Calculated properties

C17H17N3O2 (Pc) by r2SCAN+rVV10 => ΔE_hull 187 meV per atom, E_coh 5.02 eV per atom, theoretical density 1.40 g cm⁻³